DFT results

Lu$_{2}$In$_{2}$GaN$_{5}$ (space group R$\bar{3}$m)
functional: MACE-MPA-0 (machine-learned potential)
bulk modulus: 165 GPa

AgCdAlS$_{3}$ (space group Cm)
functional: r2SCAN
remark: doubtful
orientationally averaged effective hole mass (harmonic average): 1.196 m_e

K$_{2}$GaO$_{2}$F (space group P$\bar{3}$m1)
functional: HSE06
remark: without LO-TO splitting
highest phonon wavenumber at q = 0 (without LO–TO splitting): 545 cm^-1

W$_{3}$Si$_{4}$ (space group I4/mmm), strained +2.25% in shear between [110] and [001]
functional: rSCAN
mean density of states in a window of roughly ±0.2 eV centred on E$_{F}$: 0.177 states/eV per atom

CaAgIn2 (space group R3m)
functional: r2SCAN
mean density of states in a window of roughly ±0.2 eV centred on E$_{F}$: 0.349 states/eV per atom
Fermi-surface average of v$_{F}$: 8.097 10⁵ m/s
free-carrier plasma energy averaged over all directions: 5.282 eV
ab-plane unscreened plasma frequency: 5.535 eV
c-axis Drude plasma frequency: 4.738 eV
⟨ρλ⟩ (orientational average): 16.26 10⁻¹⁶ Ω m²

Zr$_{2}$Nb$_{2}$CoIrSi$_{4}$ (space group C222)
functional: PBEsol
magnetic moment per atom: 0.10 μB/atom

K$_{2}$CaSn$_{2}$S$_{4}$ (space group C2/m)
functional: HSE06
calculated VBM–CBM gap: 1.61 eV

Sn2Be2SSe3 (space group P3m1)
functional: B3LYP
calculated VBM–CBM gap: 0.88 eV